Calculated properties

Formula	Symmetry	System	Method	Result
BaAg2TiSe4	I222	+1% biaxial strain in the (001) plane	PBEsol	energy relative to the unstrained cell 0.959 meV/atom; mean in-plane stress, positive in tension 0.644 GPa
HfNb$_{2}$O$_{8}$Zr	Pmm2, orthorhombic	-	PBE	longest distance from Nb to its first shell of neighbours 2.043 Å
Br$_{6}$GeZn	-	two-dimensional structure	PBE	lowest optical phonon at the zone centre (negative if imaginary) 49.14 cm⁻¹
Hf2N2O	Cm	-	PBE0@PBE	calculated smallest direct gap 3.978 eV